r²SCAN predicts that Sr<sub>2</sub>Hf<sub>3</sub>O<sub>8</sub> in #12 has a BTE-calculated LTC along the a axis at 300 K using r2SCAN of 5.44 W/(m K), a κ<sub>lat</sub>,b (300 K, BTE, r2SCAN) of 7.30 W/(m K), a κ<sub>L</sub>,c(300 K) from DFT (r2SCAN) + phonon BTE of 8.52 W/(m K), a phonon MFP at 50% of cumulative κ<sub>L</sub> at 300 K from the Boltzmann transport equation with r2SCAN of 72.8 nm, a Tr(κ<sub>L</sub>)/3 of the isotopically pure material at 300 K (BTE, r2SCAN functional) of 7.04 W/(m K) and a proportion of heat-carrying phonon scattering due to four-phonon interactions in an r2SCAN BTE calculation at 300 K of 3.0 %.